Computed values

| Crystal | System | Method | Remark | Result |
|---|---|---|---|---|
| the reaction Al(C2H5)(acac)* → Al(acac)* + C2H5* on Al-terminated θ-CuAl2(001) | acac: acetylacetonate | harmonic transition-state theory on rev-vdW-DF2 | this method missed its lab check on barriers; the surface itself rearranges | log10 of the backward rate constant in s⁻¹ (300 °C, per site at unit coverages) 8.7 |
| SiH$_{3}$N(CH$_{3}$)$_{2}$* dissociation to SiH$_{2}$N(CH$_{3}$)$_{2}$* + H* on Si-terminated IrSi(011) (cell axes ordered b < a < c) | - | harmonic transition-state theory on RPBE//rev-vdW-DF2 | it probably has a faster way to split; the saddle is mainly another motion than the bond's breaking | log10 of the backward rate constant in s⁻¹ (300 °C, per site at unit coverages) -0.6; log10 of the reaction probability per collision from the gas (300 °C) -4.6 |
| the reaction H2O* + O* → 2 OH* on Mo(111) | - | harmonic transition-state theory on optB88-vdW//rev-vdW-DF2 | the same calculation in rev-vdW-DF2 missed its lab check on barriers | log10 of the backward rate constant in s⁻¹ (300 °C, per site at unit coverages) 9.1 |
| WCl$_{6}$* + Al* -> WCl$_{5}$* + AlCl* on W (110) | - | harmonic transition-state theory on optB88-vdW//rev-vdW-DF2 | the same calculation in rev-vdW-DF2 missed its lab check on barriers; the saddle is mainly another motion than the bond's breaking; further bonds break past the saddle | log10 of the backward rate constant in s⁻¹ (300 °C, per site at unit coverages) -18.9 |
| dissociation of adsorbed SiCl$_{3}$I into SiCl$_{3}$* and I* on Si-terminated Mo$_{3}$Si(110) | - | harmonic transition-state theory on r2SCAN+rVV10//rev-vdW-DF2 | the same calculation in rev-vdW-DF2 missed its lab check on barriers; DFT didn't follow the whole path | log10 of the backward rate constant in s⁻¹ (300 °C, per site at unit coverages) -0.9; log10 of the reaction probability per collision from the gas (300 °C) -0.2 |
| dissociation of adsorbed SiClOH into SiOH* and Cl* on Si-terminated t-WSi$_{2}$(112) (tetragonal) | - | harmonic transition-state theory on optB88-vdW//rev-vdW-DF2 | the same calculation in rev-vdW-DF2 missed its lab check on barriers; a lower minimum than the products' lies just after the saddle | log10 of the backward rate constant in s⁻¹ (300 °C, per site at unit coverages) 8.5 |
| reaction NH3* + F* → NH2* + HF* on Rh(111) precovered with 6.0 N per nm² | A = 1.01 nm² | harmonic transition-state theory on RPBE//rev-vdW-DF2 | the layer rearranges into a lower form than its reference; the layer has a lower arrangement that the search missed | log10 of the backward rate constant in s⁻¹ (300 °C, per site at unit coverages) 7.2 |
| Ni(NO)_ads → Ni_ads + NO_ads on nickel (111) | - | harmonic transition-state theory on rev-vdW-DF2 | this method missed its lab check on barriers | log10 of the backward rate constant in s⁻¹ (300 °C, per site at unit coverages) 10.8 |
| surface reaction SiBr$_{2}$I(ads) → SiBr$_{2}$(ads) + I(ads) on C49-TiSi$_{2}$(021) with Si termination (lattice parameters a < c < b) | - | harmonic transition-state theory on r2SCAN+rVV10//rev-vdW-DF2 | the same calculation in rev-vdW-DF2 missed its lab check on barriers; a lower path, on which other bonds change too, may exist; the barrier may be far too high, as the path may not begin at the reactant's lowest pose | log10 of the backward rate constant in s⁻¹ (300 °C, per site at unit coverages) 2.5 |
| reaction SiO* → O* + Si* on Ru/Si-terminated CsCl-type RuSi(110) | - | harmonic transition-state theory on RPBE//rev-vdW-DF2 | - | log10 of the backward rate constant in s⁻¹ (300 °C, per site at unit coverages) 9.3; log10 of the reaction probability per collision from the gas (300 °C) -0.5 |
| reaction TiI4* + Al* → TiI3* + AlI* on Al-terminated γ-TiAl(110) | - | harmonic transition-state theory on r2SCAN+rVV10//rev-vdW-DF2 | the same calculation in rev-vdW-DF2 missed its lab check on barriers; the energy of spin polarization is rev-vdW-DF2's; DFT didn't follow the whole path; the slab's lower magnetic state isn't used | log10 of the backward rate constant in s⁻¹ (300 °C, per site at unit coverages) -9.9 |
| reaction HCOOH* → HCO* + OH* on Ru(0001) precovered with 1.3 PhEt per nm² | 1.59 nm² cell, PhEt: ethylbenzene | harmonic transition-state theory on optB88-vdW//rev-vdW-DF2 | the same calculation in rev-vdW-DF2 missed its lab check on clean surfaces' barriers; an adsorbed state may be short-lived | log10 of the backward rate constant in s⁻¹ (300 °C, per site at unit coverages) 4.8 |
| RuCl4* → RuCl3* + Cl* on the Al-terminated RuAl(100) surface | - | harmonic transition-state theory on RPBE//rev-vdW-DF2 | a bond is so stretched that an adsorbate may be little more than its pieces | log10 of the backward rate constant in s⁻¹ (300 °C, per site at unit coverages) 3.3 |
| reaction CoCp2* + O* → Co(cyclo[CCHCHCHCH])(Cp)* + OH* on Co(0001) | - | harmonic transition-state theory on r2SCAN+rVV10//rev-vdW-DF2 | the same calculation in rev-vdW-DF2 missed its lab check on barriers; its magnetic state may differ from rev-vdW-DF2's | log10 of the backward rate constant in s⁻¹ (300 °C, per site at unit coverages) -6.0 |
| SiH$_{3}$SiH$_{2}$SiH$_{2}$* → SiH$_{3}$SiH$_{2}$* + SiH$_{2}$* on Co/Si-terminated CoSi(100) | - | harmonic transition-state theory on rev-vdW-DF2 | this method missed its lab check on barriers; only an estimate, as no saddle converged | log10 of the backward rate constant in s⁻¹ (300 °C, per site at unit coverages) 8.1 |
| elementary step Si$_{2}$H$_{6}$_ad → 2 SiH$_{3}$_ad on Si-terminated NiSi$_{2}$(111) | - | harmonic transition-state theory on RPBE//rev-vdW-DF2 | a lower path, on which other bonds change too, may exist | log10 of the backward rate constant in s⁻¹ (300 °C, per site at unit coverages) -4.9; log10 of the reaction probability per collision from the gas (300 °C) -14.5 |
| the reaction MoH2(Cp)* → MoH2* + (Cp)* on Si-terminated tetragonal MoSi2(112) | - | harmonic transition-state theory on optB88-vdW//rev-vdW-DF2 | the same calculation in rev-vdW-DF2 missed its lab check on barriers; the surface itself rearranges; a much lower path may exist; the saddle is mainly another motion than the bond's breaking | log10 of the backward rate constant in s⁻¹ (300 °C, per site at unit coverages) 5.5 |
| Langmuir–Hinshelwood reaction between Al(N(CH$_{3}$)$_{2}$)2* and CoCl$_{2}$* yielding Al(N(CH$_{3}$)$_{2}$)2Cl* and CoCl* on the Al/Co-terminated CoAl(110) slab | - | harmonic transition-state theory on rev-vdW-DF2 | this method missed its lab check on barriers; the program warned about an electronic state | log10 of the backward rate constant in s⁻¹ (300 °C, per site at unit coverages) 4.2 |
| the reaction Mo((CH3)3CN)2(NH)* → Mo((CH3)3CN)2* + NH* on Mo/N-terminated β-Mo2N(001) | - | harmonic transition-state theory on optB88-vdW//rev-vdW-DF2 | the same calculation in rev-vdW-DF2 missed its lab check on barriers; the program warned about an electronic state | log10 of the backward rate constant in s⁻¹ (300 °C, per site at unit coverages) -0.2 |
| the reaction Al(dmap)Cl2* → AlCl2* + dmap* on Al/Ni-terminated NiAl(110) | dmap: 1-dimethylamino-2-propoxide | harmonic transition-state theory on r2SCAN+rVV10//rev-vdW-DF2 | the same calculation in rev-vdW-DF2 missed its lab check on barriers; DFT didn't follow the whole path | log10 of the backward rate constant in s⁻¹ (300 °C, per site at unit coverages) 8.4; log10 of the reaction probability per collision from the gas (300 °C) -0.2 |
| reaction Ir(C2H4)2(Cp)* → Ir(C2H4)(Cp)* + C2H4* on Al/Ir-terminated IrAl(110) | - | harmonic transition-state theory on RPBE//rev-vdW-DF2 | only an estimate, as no saddle converged | log10 of the backward rate constant in s⁻¹ (300 °C, per site at unit coverages) -13.3; log10 of the reaction probability per collision from the gas (300 °C) -24.3 |
| elementary step Al(CH$_{3}$O)I* + * → AlI* + CH$_{3}$O* on Al-terminated Al$_{3}$Ta(110) | - | harmonic transition-state theory on optB88-vdW//rev-vdW-DF2 | the same calculation in rev-vdW-DF2 missed its lab check on barriers; the surface itself rearranges; the saddle has no imaginary mode on a rigid slab | log10 of the backward rate constant in s⁻¹ (300 °C, per site at unit coverages) 11.7 |
| dissociation of adsorbed CH$_{3}$C(C)CH$_{3}$ into CH$_{3}$C(C)CH$_{2}$* and H* on Si-terminated TaSi$_{2}$(10$\bar{1}$2) | - | harmonic transition-state theory on rev-vdW-DF2 | this method missed its lab check on barriers; the surface itself rearranges | log10 of the backward rate constant in s⁻¹ (300 °C, per site at unit coverages) 4.8 |
| SiF* → F* + Si* on Ni-terminated δ-Ni$_{2}$Si(100) (b < a < c setting) | - | harmonic transition-state theory on RPBE//rev-vdW-DF2 | the surface itself rearranges | log10 of the backward rate constant in s⁻¹ (300 °C, per site at unit coverages) 6.0 |
| the reaction SiH3Cl* → SiH3* + Cl* on Co/Si-terminated CoSi2(110) | - | harmonic transition-state theory on RPBE//rev-vdW-DF2 | it probably has a faster way to split | log10 of the backward rate constant in s⁻¹ (300 °C, per site at unit coverages) 1.8; log10 of the reaction probability per collision from the gas (300 °C) -10.0 |
| the reaction Nb(CH3)2* + H* → Nb(CH3)* + CH4* on Si-terminated NbSi2(10-12) | - | harmonic transition-state theory on rev-vdW-DF2 | this method missed its lab check on barriers; the surface itself rearranges; the saddle is only one stage's, and another may be higher; the path may not begin at the reactant's pose; DFT didn't follow the whole path | log10 of the backward rate constant in s⁻¹ (300 °C, per site at unit coverages) 1.7 |
| reaction of adsorbed hfac with adsorbed CH$_{3}$OH to give adsorbed Hhfac and adsorbed CH$_{3}$O on Ir(111) | Hhfac: hexafluoroacetylacetone (enol), hfac: hexafluoroacetylacetonate | harmonic transition-state theory on r2SCAN+rVV10//rev-vdW-DF2 | the same calculation in rev-vdW-DF2 missed its lab check on barriers | log10 of the backward rate constant in s⁻¹ (300 °C, per site at unit coverages) 13.1 |
| reaction cyclo[CH(SiCl2)CHCHCHCH]* → (Cp)* + SiCl2* on Sc/Si-terminated ScSi(010) (axes c < a < b) | - | harmonic transition-state theory on rev-vdW-DF2 | this method missed its lab check on barriers; the saddle is mainly another motion than the bond's breaking; further bonds break past the saddle | log10 of the backward rate constant in s⁻¹ (300 °C, per site at unit coverages) -1.8 |
| Ta(NH$_{2}$)F$_{5}$(ads) → TaF$_{5}$(ads) + NH$_{2}$(ads) on ε-TaN(10$\bar{1}$1) (N termination) | - | harmonic transition-state theory on optB88-vdW//rev-vdW-DF2 | the same calculation in rev-vdW-DF2 missed its lab check on barriers; the barrier may be far too high, as the path may not begin at the reactant's lowest pose | log10 of the backward rate constant in s⁻¹ (300 °C, per site at unit coverages) -5.4 |
| surface dissociation step Si$_{2}$H$_{6}$* + * → SiH$_{3}$SiH$_{2}$* + H* on Ni/Si-terminated NiSi(111) | - | harmonic transition-state theory on RPBE//rev-vdW-DF2 | no saddle was found on the path | log10 of the backward rate constant in s⁻¹ (300 °C, per site at unit coverages) 0.0; log10 of the reaction probability per collision from the gas (300 °C) -7.1 |